Computed values

* perovskite YCrO3, ↑↓↑↓ spin stacking of (110) planes: GGA-PBE calculated bandgap energy 1.48 eV
* Hf3ZrSe8 (space group Pmm2): GGA-PBE volume 24.0 Å3/atom
* Ta6WSi7 (space group C2/m): SCAN DOS near EF (about ±0.4 eV) 0.338 states/eV per atom
* PdCo2GeSi2 (space group P4mm), at 4 GPa: rVV10 magnetization M 0.08 μB/atom
* HfVS4, 2D sheet, uniaxially strained in-plane by +1.6%, normal to a shortest lattice vector: DFT-LDA work function φ 6.07 eV
* NiAuSn8 (space group C222), +3% isotropic strain within the (001) plane: r²SCAN DOS near EF (about ±0.2 eV) 0.452 states/eV per atom, mean biaxial stress (tension positive) 2.834 GPa
* Ag3Cu3Sn2 (space group Pmm2): PET-OMat-S (machine-learned potential) volume 17.1 Å3/atom
* AlB2P3 (space group P3m1), +1% uniaxial strain along [0001]: GGA-PBE a-axis length 3.409 Å, cell length c 8.731 Å, ρ 2.675 g cm⁻³, mean nearest-neighbour distance 2.043 Å, minimum first-shell distance around Al 2.247 Å, longest Al–neighbour distance in the first coordination sphere 2.411 Å
* MgZn2O3 (space group P3m1), +3% isotropic strain within the (10-10) plane: GGA-PBEsol volume 12.2 Å3/atom
* PbSiGe2 (space group R3m): GGA-PBE a-axis length 4.225 Å, cell length c 21.15 Å, ρ 5.796 g cm⁻³, mean nearest-neighbour distance 2.513 Å
* CoNiSnSi (space group P4mm): DFT-LDA (remark: doubtful) DOS near EF (about ±0.2 eV) 0.533 states/eV per atom
* ZrSi2O6 (space group C222), +4.5% biaxial strain in the (001) plane: CHGNet 0.3.0 (machine-learned potential) volume 17.9 Å3/atom